Compound; System; Method; Remark; Result
pristine Re(0001); ordered monolayer of the thiol C4H10S (R-SH → RS* + ½ H2, R = butyl), 4.36 molecules per nm², 2 per cell; optB88-vdW on rev-vdW-DF2 geometries; not checked against measurements; monolayer formation energy per molecule from the uncoated substrate and the vapor (negative values favorable) -2.31 eV
surface reaction CH3I(ads) → CH3(ads) + I(ads) on ScSi(010) with mixed Sc/Si termination (c < a < b); -; optB88-vdW//rev-vdW-DF2; not checked against measurements; reaction energy for separately adsorbed reactants and products -2.42 eV
Si; Ni–Se complex (Ni_i–Se_Si), net spin 0 μB at charge +2 and 1 μB at charge +1; DFT-r2SCAN; -; "total mass-weighted distortion ΔQ (+2/+1) 1.09 amu^½ Å; maximum displacement of any atom between the q = +2 and q = +1 geometries 0.12 Å"
N2 on the fluorinated (111) surface of bixbyite Y2O3 carrying 3.1 bridging F atoms per nm²; coverage 0.52 per nm², intact; HSE06-D3//r2SCAN+rVV10; not checked against measurements; energy of adsorption, negative when adsorption is favorable -0.33 eV